First-principles data

Q: What does DFT-r2SCAN give for Ta replacing Si at the coincidence-lattice interface between Si-terminated CoSi2(111) and N-terminated TaN(0001) in the WC structure (solute on an Si site 0.5 Å from the interface, one per 0.86 nm², 7:12 cell match, 10.9° rotation, TaN strain -2.2% and -2.2%) (remark: not checked against measurements; an idealized interface, with no sites tried inside the TaN; a lower structure may exist; the clean interface may be only metastable)?
A: The segregation energy from substitutional solution in the CoSi2 bulk (negative when the solute is bound) is -1.70 eV.